Computed values

At the DFT-PBEsol level, the (11-20) surface of FeCo3 in R-3m (3.7 Å film) (remark: doubtful) shows a spin polarization near the Fermi level of -72.87 %.